Li₂TiWO₆ [R3]; PET-OMat-S+D3(BJ) (machine-learned potential); elastic constant C44 76.22 GPa; Poisson's ratio (Hill average) 0.242; longitudinal speed of sound in a polycrystal 6.449 km/s; transverse speed of sound in a polycrystal 3.761 km/s; elastic Debye temperature 575.3 K